DFT results

Co(CH₂CHCH₂)(CO)₃ on Co/Si-terminated CoSi₂(110) / detailed balance with unit sticking on rev-vdW-DF2 (remark: this method missed its lab check on binding energies) / log10 k_des(200 °C) in s⁻¹ 12.1 / log10 k_des(300 °C) in s⁻¹ 12.9 / log10 k_des(400 °C) in s⁻¹ 13.4
MoO₂ adsorbate on Mo(110) / detailed balance with unit sticking on RPBE//rev-vdW-DF2 (remark: the same calculation in rev-vdW-DF2 missed its lab check on binding energies; some starts fell apart, so it may be short-lived) / log10 k_des(200 °C) in s⁻¹ -31.9 / log10 k_des(300 °C) in s⁻¹ -23.1 / log10 k_des(400 °C) in s⁻¹ -17.0
CH₃CHCH₂ on the Mo/Si-terminated (110) surface of tetragonal MoSi₂ / detailed balance with unit sticking on r2SCAN+rVV10//rev-vdW-DF2 (remark: the same calculation in rev-vdW-DF2 missed its lab check on binding energies) / log10 k_des(200 °C) in s⁻¹ 3.4 / log10 k_des(300 °C) in s⁻¹ 6.0 / log10 k_des(400 °C) in s⁻¹ 7.8
Mo((CH3)3CN)2(N(CH3)2)2 adsorbed on Si-terminated Mo5Si3(110) / detailed balance with unit sticking on rev-vdW-DF2 (remark: this method missed its lab check on binding energies; some starts fell apart, so it may be short-lived) / log10 k_des(200 °C) in s⁻¹ -0.3 / log10 k_des(300 °C) in s⁻¹ 3.7 / log10 k_des(400 °C) in s⁻¹ 6.4